Simulation summary

Task: estimate the PET-OMat-S (machine-learned potential) result for RuPtRh₂Al₈ (space group C2/m).
Answer: bulk modulus 128 GPa